{"formula": "orthorhombic intermetallic Ni5Al3", "sg": "Cmmm", "case": "stoichiometric crystal, with the a axis shorter than b", "xc": "PBEsol + transition-state theory with r²SCAN vibrations", "remark": "the same calculation in r2SCAN missed its lab check on diffusion in compounds; a lower path may exist", "Arrhenius activation energy at 300 °C of the net-transport (not tracer) diffusivity of Al (along a) [eV]": 3.65, "log10 of the net-transport (not tracer) diffusivity of Al in cm²/s at 100 °C (along a)": -49.7, "log10 of the net-transport (not tracer) diffusivity of Al in cm²/s at 300 °C (along a)": -32.5, "log10 of the net-transport (not tracer) diffusivity of Al in cm²/s at 400 °C (along a)": -27.7}
{"formula": "amorphous SiO2 with 4.1×10¹⁴ OH/cm²", "case": "reaction O-H* + GaCl3 → O-GaCl2* + HCl, 1.45 nm² cell, gas at 10 Pa", "xc": "transition-state theory on r²SCAN+rVV10", "remark": "not checked against measurements; one patch of a glass that a learned potential made; the reference surface relaxed to a lower form; the slab has a lower form", "Arrhenius activation energy of desorption of the gaseous product (250 °C) [eV]": 0.33, "log10 of the prefactor of desorption of the gaseous product in s⁻¹ (250 °C)": 15.5, "log10 of the rate constant of desorption of the gaseous product in s⁻¹ (250 °C)": 12.3}
{"formula": "native oxide of Co metal (wurtzite CoO(0001) model, 5.7 bridging OH groups per nm²)", "case": "reaction C5H7O2* + H2 → Hacac + H* at a full inhibitor layer of acetylacetone (enol) (bound by Hacac + OH* → C5H7O2* + H2O; 2.8 per nm²), 1.40 nm² cell", "xc": "HSE06-D3(BJ)//r²SCAN+rVV10", "remark": "r2SCAN+rVV10 missed its lab check on layers' densities and losses; a higher saddle may lie on the way", "activation barrier (from the adsorbed state) [eV]": 1.32, "transition-state energy (relative to the separated reactants) [eV]": 1.22}
{"formula": "gas-phase reaction Al(iPr-amd)Cl2 → Al(CH3)Cl2 + CH3CH(CH3)NCNCH(CH3)CH3", "case": "iPr-amd: N,N'-diisopropylacetamidinate", "xc": "transition-state theory on r²SCAN-D4//PBE0-D3(BJ) with Lindemann falloff", "remark": "the same calculation in ωB97M-V missed its lab check on main-group rates; the saddle lies below the separated products; a bond opens before this saddle, over an unknown barrier", "log10 of an upper bound on the rate constant in s⁻¹ (300 °C, in 100 Pa of N2)": -7.7}
{"formula": "surface-bound Al(CH3) on the (0001) facet of cobalt", "case": "0.85 nm² cell", "xc": "rev-vdW-DF2", "remark": "not checked against measurements", "mean formation energy per adsorbate (9.4 per nm², against Al(s), CH4(g) and H2(g)) [eV]": -0.51, "mean formation energy per adsorbate (10.6 per nm², against Al(s), CH4(g) and H2(g)) [eV]": -0.36}
{"formula": "Ir(111) with one fcc-bound O atom per four top-layer Ir atoms (2×2 periodicity)", "case": "N atom (bonded to 2 H and C, and to Ir of the surface) of intact adsorbed aniline, coverage 0.98 per nm²", "xc": "r²SCAN on r²SCAN+rVV10 geometries", "remark": "a bond of the surface opens", "Bader charge of N (ground state) [e]": -1.16, "Bader charge of N (with the core hole, counting its charge) [e]": -1.28, "adsorbate's gain of Bader electrons with the core hole (which overstates the charge transfer)": 0.69}
{"formula": "SiI3N(CH3)2* dissociation into SiI2N(CH3)2* and I* on the Si-terminated C49-TiSi2(021) surface (a < c < b)", "xc": "optB88-vdW//rev-vdW-DF2", "remark": "not checked against measurements", "reaction energy (each species adsorbed separately) [eV]": -1.47}
{"formula": "CH3CH2CH2CH adsorbed at the Ru/Si-terminated (110) face of CsCl-type RuSi", "xc": "r²SCAN+rVV10//rev-vdW-DF2", "remark": "the same calculation in rev-vdW-DF2 missed its lab check", "formation energy (against CH4(g) and H2(g)) [eV]": 3.20}